Calculated properties

Formula; Functional; Remark; Result
crystalline W3Mo on amorphous HfSiO4 with 7 O/nm² between them; DFT (r2SCAN); "a learned potential made the glass; this method failed its lab check"; effective work function 4.723 eV
crystalline hafnium nitride on top of a-ZrO₂; DFT (r2SCAN); "a learned potential made the glass; this method failed its lab check"; effective work function 3.475 eV
Nb₃Rh on top of a-SiO₂; DFT (r2SCAN); a learned potential made the glass; "effective work function 4.052 eV; work function of the parted electrode 3.931 eV"
CoNi on amorphous ZrO2; DFT (r2SCAN); "a learned potential made the glass; this method failed a lab check: effective work function on HfO₂"; effective work function 4.431 eV
crystalline Mo3Cd on amorphous ZrO2 with 2 O/nm² between them; DFT (r2SCAN); "a learned potential made the glass; this method failed its lab check"; effective work function 3.961 eV
largely disordered Be₃Mg on top of a-Al₂O₃, with 7 interfacial O atoms per nm²; DFT (r2SCAN); "a learned potential made the glass; this method failed its lab check"; effective work function 3.091 eV
crystalline Ti₃TaN₄ on top of a-HfO₂, with 4.5 interfacial O atoms per nm²; DFT (r2SCAN); "a learned potential made the glass; this method failed its lab check"; effective work function 4.949 eV
crystalline Ta₃NbN₄ on top of a-Al₂O₃; DFT (r2SCAN); "a learned potential made the glass; this method failed its lab check"; effective work function 4.458 eV
crystalline MoScN₂ on top of a-HfO₂; DFT (r2SCAN); "a learned potential made the glass; this method failed its lab check"; effective work function 3.649 eV
Nb₃V on top of a-Al₂O₃; DFT (r2SCAN); "a learned potential made the glass; this method failed a lab check: effective work function on HfO₂"; effective work function 3.777 eV
crystalline HfN on amorphous ZrO2 with 2 O/nm² between them; DFT (r2SCAN); "a learned potential made the glass; this method failed its lab check"; effective work function 3.469 eV
crystalline nickel on top of a-ZrO₂; DFT (r2SCAN); "a learned potential made the glass; this method failed its lab check"; effective work function 4.437 eV
crystalline Ag₃Ta on top of a-ZrO₂, with 7 interfacial O atoms per nm²; DFT (r2SCAN); "a learned potential made the glass; this method failed its lab check"; effective work function 4.754 eV
Ag₃Zr on top of a-Al₂O₃; DFT (r2SCAN); "a learned potential made the glass; this method failed a lab check: effective work function on HfO₂"; effective work function 3.865 eV
largely disordered Mo₃Ca on top of a-HfO₂, with 4.5 interfacial O atoms per nm²; DFT (r2SCAN); "a learned potential made the glass; this method failed its lab check"; effective work function 3.513 eV
Zr₃Sr on top of a-HfO₂; DFT (r2SCAN); "a learned potential made the glass; this method failed a lab check: effective work function on HfO₂"; effective work function 3.219 eV